TPSS predicts that SnPb₆O₈ (Fm3̄m, No. 225) has a volume of 18.2 Å³ per atom.

PBEsol+D3(BJ) predicts that AuAgLa₂O₄ (P1̄, No. 2) (remark: doubtful) has a hole effective mass (harmonic mean over directions) of 0.862 m0.

DFT-PBEsol gives In₁₂Cu₂LaSr (I4/mmm, No. 139) a volume of 24.5 Å³ per atom.

PET-MAD-S 1.6 (machine-learned potential) gives RbLiGeF6 (P312) a volume of 15.4 Å³ per atom.

rVV10 predicts that C₂I₄O₂Pt₂ (C2/c, No. 15) (-2.25% biaxial strain parallel to (001), zero out-of-plane strain) has a hole effective mass (harmonic mean over directions) of 1.775 m0, an E_strained − E_unstrained of 2.597 meV per atom and an average in-plane normal stress (+ tensile, − compressive) of -0.709 GPa.

PBEsol0 gives Sc₆AsN₅ (P31m, No. 157) a computed min. direct gap of 3.422 eV.

DFT-HSE06 gives AuAgSrSiTe₃Se (P1, No. 1) a computed energy gap of 1.23 eV.

DFT-r2SCAN gives NaCrS2 (P-3m1) (on the lattice of NaCrSe2) a net magnetic moment μ of 0.75 Bohr magnetons per atom.